A Ga atom (neighbours O at 1.87, 1.87 and 1.91 Å; H at 1.51 Å; nearest metal In at 2.96 Å; 1.51 Å from the defect) at an O vacancy with one H 4.0 Å away (charge -1; as H on metal; the missing O was bonded to 2 In and 1 Ga; the metals nearest to the vacant site are Zn at 1.7 Å, In at 2.0 Å, In at 2.5 Å, Zn at 3.0 Å and Ga at 3.5 Å) in a-InGaZnO4 model prepared by cooling at 270 K/ps was studied in HSE06 on r²SCAN geometries (remark: such values missed their lab check; a learned potential made the glass; it may ionize in a larger cell; metals trap two of the electrons, and in HSE06 such forms are almost never as stable as charge +1), where its ⁷¹Ga NMR quadrupolar coupling parameter C_Q equals -39.9 MHz and its EFG asymmetry parameter η equals 0.34. Within PBEsol, the band of the Al-O stretch of OH bonded to Al and Hf (one mode per cell) at the reacting site after the step O-H* + Hf(NMe2)4 → O-Hf(NMe2)3* + HNMe2 on AlN(10-10), with one OH on each top Al and one H on each top N (0.9 nm² cell) (remark: not checked against measurements; the product may have lower forms; rough, from few k-points) is found to have an IR intensity per cell summed over both in-plane directions of 33 km/mol. Within ωB97M-V without VV10//ωB97X-D3(BJ), gaseous MgCp(vinyl) (name: (cyclopentadienyl)(vinyl)magnesium) is found to have a net dipole moment of 1.13 D. A substitutional Au impurity at the Si site in orthorhombic Si2CN4 [Aea2, No. 41] was studied in HSE06, where its zero-phonon line for electron capture in charge state -1 equals 3.12 eV, its E_rel (e⁻ capture at q = -1) equals 0.74 eV, its average vibrational quantum for electron capture by a centre of charge -1 equals 96 meV, its classical electron capture barrier for charge state -1 equals 1.90 eV, its vertical emission energy for radiative electron capture by the -1 state equals 2.38 eV and its PL FWHM (300 K, electron capture, initial charge -1) equals 0.64 eV. Within DD-r²SCAN, a substitutional S impurity at the O site adjacent to an O monovacancy in monoclinic HfO2 [P21/c, No. 14] (O sites with 3 Hf ligands, mean bond length 2.08 Å, and 3 Hf ligands, mean bond length 2.08 Å, net spin moment 1 μB when the charge is +1 and 0 μB when it is 0, metastable geometry at charge 0) (remark: such values missed their lab check) is found to have a vertical emission energy for radiative electron capture at charge state +1 of 0.71 eV and a vertical photoionization energy for electron emission from charge state 0 of 2.54 eV. the reaction Ta(HN(CH3)2)(N(CH3)2)4(NH2)* → Ta(N(CH3)2)4(NH2)* + HN(CH3)2* on N-terminated ε-TaN(10-11) was studied in harmonic transition-state theory on r²SCAN+rVV10//rev-vdW-DF2 (remark: the same calculation in rev-vdW-DF2 missed its lab check on barriers), where its log10(k1/s⁻¹), forward step, T = 200 °C equals 10.1, its log10(k1/s⁻¹), forward step, T = 300 °C equals 10.7, its log10(k1/s⁻¹), forward step, T = 400 °C equals 11.1 and its log10 of the reverse reaction rate per site in s⁻¹ at unit coverages and 300 °C equals -15.0. Within HSE06, As-vacancy defect near the interface between Al2O3 and In0.5Ga0.5As(110) (5.0 Å into the In0.5Ga0.5As from interface 1, the upper (110) face of In0.5Ga0.5As against Al2O3, site bonded to 2 Ga + 2 In) (remark: one site in one model; shallow levels aren't counted; includes a wider rearrangement of the stack) is found to have a thermodynamically stable charge state for EF at the In0.5Ga0.5As valence band maximum of 1 e and a most stable defect charge when the Fermi energy is at the bottom of the In0.5Ga0.5As conduction band of -1 e. Within r²SCAN+rVV10, CoSi2(111) with Si–Co–Si trilayer termination and 12.8 N atoms nm⁻² adsorbed on the initially clean surface (1.10 nm² supercell) (remark: a rebuilt layer, which a real surface needn't reach) is found to have an average Bader charge before modification on lifted surface Si bonded to 2 added N of 0.57 e, an average Bader charge after modification on lifted surface Si bonded to 2 added N of 2.14 e, an average pre-modification Si–Co bond distance over the unbroken backbonds of lifted surface Si coordinated to 2 added N of 2.308 Å and a mean bond length after surface treatment for the retained back bonds to cobalt of a lifted surface silicon atom binding 2 added N of 2.106 Å. Within r²SCAN, Bi on C's site in WC [P-6m2] (remark: not checked against measurements) is found to have a solution energy of Bi relative to bulk Bi and diamond of 11.84 eV. Si3H8(ads) → SiH3SiH2SiH2(ads) + H(ads) on Si-terminated tetragonal WSi2(112), CO-precovered at 9.6 nm⁻² (supercell area of 1.24 nm²) was studied in rev-vdW-DF2 (remark: this method missed its lab check on clean surfaces' barriers; the layer has a lower arrangement that the search missed; the surface itself rearranges; counts from the reactant's rearranged layer; the top may be too high, as its layer is in a higher form than the reactant's; the search may have missed a lower arrangement of the layer; may include a further rebuilding of the surface; the layer is metastable; only an estimate, as no saddle converged; it binds differently on the clean surface; the top lies below the separated reactants or products), where its transition-state destabilization relative to the clean surface, both energies referenced to the gas (positive = less stable) equals 0.98 eV. Within r²SCAN, tetragonal ZrAl3 [I4/mmm, No. 139] (D0₂₃, shear on the (010) plane in the [100] direction, remaining stress components relaxed to zero) is found to have a relative volume change at 21% shear strain of 4.4 %, a relative volume change at 24.5% shear strain of 5.7 %, a relative volume change at 28% shear strain of 7.1 %, a relative volume change at 29.8% shear strain of 7.8 % and a relative volume change at 31.5% shear strain of 8.4 %. an O vacancy near the interface of HfO2 on Si(001) (6.5 Å into the amorphous HfO2 from interface 1, the upper (001) face of Si against HfO2, total charge 0, reaction: the O vacancy + H2 → 2 H on its cations) was studied in r²SCAN (remark: one path at one site in one model; the start was held apart, and is no minimum; the H2 is bound to the site; not checked against measurements), where its energy difference between final and initial states, E_f − Ei equals -1.96 eV. Within HSE06 on r²SCAN geometries, an O atom (bonded to 1 Ga and 3 Zn; 2.58 Å from the defect) at interstitial H (charge +1; as a hydroxyl; nearest metals Ga at 2.4 Å, Zn at 2.5 Å, Ga at 2.7 Å, Zn at 2.8 Å and In at 2.9 Å) in amorphous indium gallium zinc oxide with an atomic ratio of In:Ga:Zn = 1:1:2 (remark: such values missed their lab check; a learned potential made the glass) is found to have a NQCC C_Q for ¹⁷O of -2.13 MHz. Within TASK on r²SCAN geometries, AlP (F-43m) with a substitutional oxygen concentration of 1.5×10²¹ cm⁻³ (6.25% of the phosphorus sublattice) (ordered neutral dopants, r2SCAN lattice parameters of the pristine host, site symmetry 3m, spin-orbit coupling neglected) (remark: not checked against measurements; other states lie between the host-like edges) is found to have a theoretical Eg(doped) − Eg(undoped), taken between host-like band edges of 0.103 eV. the reaction Si3H8* → SiH3SiH2* + SiH3* on Si-terminated TaSi2(10-12) precovered with 7.9 CH3O per nm² (1.53 nm² cell) was studied in RPBE//rev-vdW-DF2 (remark: the layer has a lower arrangement that the search missed; the surface itself rearranges; counts from the reactant's rearranged layer; the top may be too high, as its layer is in a higher form than the reactant's; the search may have missed a lower arrangement of the layer; may include a further rebuilding of the surface; getting through the layer probably has a higher barrier; only an estimate, as no saddle converged), where its energy of the activated complex relative to the reactant in the gas phase equals 3.09 eV. Within ωB97X-V, the transition state of the gas-phase ligand exchange Ru(acac)2(CO)2 + AlH3 → RuH(acac)(CO)2 + AlH2(acac) (singlet path, step 1 of 2; acac: acetylacetonate) is found to have a Ru–O distance (bond broken in the reaction) of 2.12 Å, a MBO(Ru–O) for the bond broken during the reaction of 0.45, an Al–H distance (bond broken in the reaction) of 1.64 Å, a MBO(Al–H) for the bond broken during the reaction of 0.73, a r(Ru–H) for the bond made in the reaction of 2.47 Å and a Mayer bond order (MBO) of the Ru–H bond created during the reaction of 0.17. Within r²SCAN ΔSCF on r²SCAN+rVV10 geometries, an O atom (in C9H24N3O3Zr; bonded to O and C; accepting 2 H bonds from O) of the adsorbed product of the step O-Zr(NEtMe)3* + O3 → O-Zr(NEtMe)2(NMeCHMe-OOOH)* (earlier: Zr(NEtMe)4 binds at O-H and loses NEtMe as HNEtMe) on α-cristobalite SiO2(101) with 4.9 Q³ silanols/nm² (coverage 0.61 × 10¹⁴ cm⁻²) (remark: not checked against measurements; the product may have lower forms; less sure, as electrons probably drifted into a level that the hole pulls down) is found to have an O 1s core-level shift with respect to O bound to another O in gaseous O3 of -3.33 eV and a core-hole relaxation part of ΔEB(O 1s) w.r.t. O bound to a neighbouring O in gas-phase O3 of -2.40 eV. gaseous PdMe2(PMe3) (name: dimethyl(trimethylphosphine)palladium) was studied in ωB97M-V without VV10//ωB97X-D3(BJ), where its net dipole moment equals 4.95 D. Within ωB97M-V/SMD//B3LYP-D4, the second transition state in the aqueous cleavage of the Si-H bond of SiH(SiH3)F-H (a cluster model of silicon) by F⁻ (3 further explicit waters, etchant at 1 mol/L, associative path; at this point: Si-H breaks and H transfer) is found to have a Wiberg bond order (WBO) of the silicon–hydrogen bond to the leaving group of 0.18, an IAO charge on the central Si atom of 1.25 e and an intrinsic atomic orbital (IAO) charge of the departing hydrogen of -0.25 e. solid Mn2(C7H12N3)2(C5H5)2 (C7H12N3 has SMILES C1CN=C2[N-]CCCN2C1) (molecular solid, P-1, 1 f.u. per primitive cell) was studied in rev-vdW-DF2 (remark: this method missed its lab check on differences between like compounds; melting and decomposition are ignored; this method overstates metal-organics' vapor pressures, on average over tenfold; the crystal's bond lengths may be wrong, to judge by measurements; a very soft mode may overstate the entropy and pressure; this functional's sublimation energies depend on the pseudopotentials), where its log₁₀(P_sat/Pa) at 25 °C equals -9.9, its log₁₀(P_sat/Pa) at 200 °C equals 0.3, its log₁₀(P_sat/Pa) at 250 °C equals 2.0, its log₁₀(P_sat/Pa) at 300 °C equals 3.5 and its equilibrium sublimation temperature at p = 1 Torr equals 526 K. Within HSE06 on r²SCAN geometries, a Zn atom (bonded to 5 O; to 4 O without the defect; 3.45 Å from the defect) at an O vacancy holding one H (charge -1; as H on metal; the missing O was bonded to 2 In and 2 Zn; nearest metals In at 1.9 Å, Zn at 2.1 Å, Zn at 2.1 Å, In at 2.2 Å and Zn at 3.5 Å) in a-InZnO (In:Zn = 1:2) (remark: such values missed their lab check; a learned potential made the glass; it may ionize in a larger cell; metals trap two of the electrons, and in HSE06 such forms are almost never as stable as charge +1) is found to have a QCC C_Q for Zn-67 of -18.3 MHz. Within r²SCAN, Au on Si's site next to interstitial Mn in diamond cubic Si [Fd-3m] (net spin 3 μB at charge +1 and 4 μB at charge 0) (remark: may be a broken-symmetry spin state; such energies were too low in their lab check) is found to have a vertical emission energy for radiative electron capture at charge state +1 of 0.40 eV, a vertical photoionization energy for electron emission from charge state 0 of 0.53 eV, a vertical transition energy for radiative hole capture, initial charge state 0 of 0.24 eV and a vertical valence-band-to-defect transition energy, initial charge +1 of 0.37 eV. Within CCSD(T)//ωB97X-D3(BJ), the gas-phase electron-impact dissociative ionization NbCl5(NH3) + e⁻ → Cl⁺ + NbCl4(NH3) + 2e⁻ (remark: not checked against measurements) is found to have a thermodynamic energy threshold E_thr at 0 K of 15.88 eV. A substitutional P impurity at the Si site adjacent to a C monovacancy in 4H-SiC (Si_h–C_k site pair, total magnetization 1 μ_B (q = 0) and 0 μ_B (q = -1)) was studied in DD-r²SCAN (remark: such barriers missed their lab check, and real ones can be far lower), where its height of the crossing point above the initial-state minimum in the configuration coordinate diagram, electron capture at q = 0 equals 0.10 eV, its Marcus barrier for electron capture in charge state 0 equals 0.05 eV and its Marcus barrier height for hole trapping at the defect with charge -1 equals 1.72 eV. a polar Pca2_1 Hf0.5Zr0.5O2(001) slab between the (110) faces of two tungsten electrodes shorted together (bcc tungsten constrained to the film's in-plane cell, ordered alloy 8 cationic layers thick, one domain, sharp interfaces, 1/2 surplus oxygen per outer-layer cation on the top-electrode side, polarization defined against cubic fluorite and pointing away from that side) was studied in RPBE on r²SCAN+rVV10 geometries (remark: not checked against measurements), where its out-of-plane electric field in the film (negative when opposite to the polarization) equals 2.2 MV/cm. Within ωB97X-D3(BJ), the gas-phase insertion Si(CH3)3(N(CH3)2) + GeH2 → CH3GeH2Si(CH3)2N(CH3)CH3 is found to have a d(Si-C) for the reacting bond of reactant 1 of 1.87 Å, a Mayer bond order of the reacting Si-C bond in the first reactant of 1.13 and a Hirshfeld atomic charge on silicon in reactant 1 of 0.41 e. Within PBEsol, a superlattice of alternating (100) layers of anatase TiO2 and HfO2 (periodic 3/1 stack of cation planes, vanishing stress tensor, sp. gr. P21/m) (remark: not checked against measurements) is found to have a theoretical energy band gap of 2.17 eV. Within RPBE, an ordered alloy with Sc substituting for 1 of 4 Ga atoms in GaN [P63mc, No. 186] (wurtzite-derived Ga3ScN4 cell in P3m1, no net charge, (0001) planes fully occupied by scandium, shear loading along [-12-10] on (10-10), relaxed so that only the applied shear stress remains) (remark: a metastable form, as the cell has a lower one with no load) is found to have a true stress in shear at 1.4% strain of 1.19 GPa, a true stress in shear at 3.5% strain of 2.96 GPa, a true stress in shear at 7% strain of 5.73 GPa, a true stress in shear at 10.5% strain of 8.18 GPa, a true stress in shear at 14% strain of 10.2 GPa and a true stress in shear at 17.5% strain of 11.6 GPa. a Si vacancy near the SiO2/relaxed Si0.25Ge0.75(001) interface (1.0 Å into the Si0.25Ge0.75 from interface 1, at a site bonded to 1 Ge + 1 O + 2 Si) was studied in HISS (remark: one site in one model; one charge is only metastable; the defect moves or rebonds away from this site; includes a wider rearrangement of the stack; its rebonding leaves an atom further out short of a bond; not converged with the cell's size; the same calculation in HSE06 missed its lab check), where its -2/-3 CTL relative to the Si0.25Ge0.75 VBM equals 2.44 eV. Within HISS, a substitutional As impurity at the O site in zincite (ZnO) (total magnetic moment 1 μB for q = +2 and 2 μB for q = +1, metastable configuration at q = +2) (remark: one charge is never the lowest (negative U); a lower electronic state was found; such values missed their lab check) is found to have a vertical emission energy for radiative electron capture at charge state +2 of 2.00 eV, a vertical photoionization energy for electron emission from charge state +1 of 3.42 eV and a vertical valence-band-to-defect transition energy, initial charge +2 of 1.46 eV. tantalum-doped c-SrTiO3 (Pm-3m) (Ta on 12.5% of Ti sites, 2.1×10²¹ Ta atoms per cm³) (neutral dopants in a periodic supercell, undoped r2SCAN lattice parameters, without SOC) was studied in LAK on r²SCAN geometries (remark: the same calculation in HSE06 missed its lab check; forms that distort the whole host were lower), where its Fermi energy referenced to the VBM equals 2.982 eV, its electron optical effective mass equals 0.786 m_0 and its ħω_p equals 1.92 eV. Within harmonic transition-state theory on optB88-vdW//rev-vdW-DF2, the reaction CCHCHCO* → CCHCHC* + O* on Ir(100) (remark: the same calculation in rev-vdW-DF2 missed its lab check on barriers) is found to have a log10(k1/s⁻¹), forward step, T = 200 °C of 1.0, a log10(k1/s⁻¹), forward step, T = 300 °C of 3.0, a log10(k1/s⁻¹), forward step, T = 400 °C of 4.4 and a log10 of the reverse reaction rate per site in s⁻¹ at unit coverages and 300 °C of 4.4.